r2SCAN gives tetragonal Ba3Sc2Cr2As2O5 (space group I4/mmm) (-3% biaxial strain in the (100) plane) a lattice constant c of 28.09 Å, a density of 5.694 g/cm³, a mean distance to the nearest neighbour of 2.328 Å, a shortest distance from As to its first shell of neighbours of 2.500 Å, a longest distance from As to its first shell of neighbours of 2.557 Å and a strain normal to the (100) plane of 2.828 %.